Simulation summary

We ran HISS+SOC on the Ta-Re-W compound Ta₂Re₄W [C2/m] and found that its calculated E_g is 0.0 eV. We ran HISS on the (112̄0) facet of Ba-Cu-Bi compound BaCuBi [P6̄m2] (6.9 Å film) and found that its calculated E_g is 0.5 eV.